## K<sub>2</sub>BaTa<sub>3</sub>O<sub>9</sub> (space group P-3m1), Zr-on-Ta substitution (site 2 of 2), 1 out of 6
HSE06 results
mean density of states in a window of roughly ±0.4 eV centred on E<sub>F</sub>: 0.112 states/eV per atom

## cryolite-type Na<sub>3</sub>ScF<sub>6</sub>(001), film 4.1 angstroms in thickness
GGA-PBEsol results
ionization potential: 7.15 eV

## RaSrBr<sub>4</sub> (space group R-3m), Na-on-Sr substitution, 1 out of 4
TASK results
remark: doubtful: the moment doesn't fit the electron count, so bands are partly filled on this k-mesh
total spin moment m<sub>s</sub> of the cell: 0.545 Bohr magnetons
largest local spin magnetic moment μ<sub>spin</sub>: 0.046 Bohr magnetons

## ScZrP2 (space group R-3m), (11-20) surface, 5.5 Å film
GGA-PBEsol results
mean density of states in a window of roughly ±0.2 eV centred on E<sub>F</sub>: 0.416 states/eV per atom

## Sr<sub>5</sub>Cu<sub>2</sub>O<sub>8</sub> (space group I4/mmm), Ba-on-Sr substitution (site 2 of 2), 1 out of 15
GGA-PBEsol results
energy of substitution: 0.60 eV

## Li2FeAlO4 (space group Pmn21), S substituting for O (site 2 of 3), 1 in 16
GGA-PBEsol results
remark: doubtful
calculated widest DOS gap near the Fermi level E<sub>F</sub>: 0.784 eV
calculated highest occupied to lowest unoccupied eigenvalue gap: 0.784 eV

## CaIn<sub>2</sub>Bi (space group P4/mmm), neutral In vacancy, 32-atom simulation cell, with respect to the elemental phases
PET-OMat-S (machine-learned potential) results
E<sub>form</sub>: 0.45 eV

## Ba<sub>2</sub>SrPd<sub>4</sub>Sn<sub>3</sub> (space group P-4m2), neutral Pd vacancy (site 3 of 3), 30-atom simulation cell
GGA-PBEsol results
average outward displacement of the defect's nearest neighbors: -0.092 Å
largest displacement of a host atom: 0.340 Å

## Y3Sc3In2N8 (space group P2/m)
r²SCAN results
E<sub>f</sub>: -1.53 eV/atom

## Mg<sub>2</sub>RuH<sub>6</sub>(111) (space group Fm-3m), film 7.6 angstroms in thickness
BLYP results
remark: doubtful: it includes the strain energy of another functional's geometry
surface energy: 0.25 J/m²

## IrNiCu2 (space group P4mm), (110) surface, 9.2 Å film
HSE06 results
remark: doubtful: it includes the strain energy of another functional's geometry
surface energy: 2.11 J/m²

## BeZn<sub>2</sub>S<sub>3</sub> (space group Imm2)
r2SCAN+D3(BJ)-ATM results
remark: doubtful
m<sub>e</sub>*: 0.42 mₑ